crystal  functional  remark  segregation energy relative to the most stable site in bulk Rh (negative = favourable) [eV]
W diffusion along the Σ3 (112)[1-10] symmetric tilt grain boundary in fcc Rh  RPBE  the same calculation in r2SCAN missed its lab check  -0.05